We ran DFT-HSE06 on S replacing P (S_P) in Li3P7 [P212121, no. 19] (Wyck. 4a, frac. coords. 0.03 0.93 0.23) and found that its (-1/+1) charge transition level above the VBM is 1.47 eV and its (-1/+1) charge transition level below the CBM is 1.07 eV.